When a substrate-free layer, 0.44 nm thick, parallel to the (111) plane of Ir (Fm-3m, cubic) (2 atomic layers, 300 K, current along [1-21]) is calculated with RPBE on rescaled r2SCAN geometries (remark: not checked against measurements), the width-normalized ballistic conductance is 12.0 G₀/nm, the conductance per unit cross-section in the ballistic limit is 2.07 ×10¹⁵ S/m², the ratio of ballistic conductance per cross-sectional area to that of the bulk is 1.05 and the conductivity relative to bulk at the same constant relaxation time is 0.721.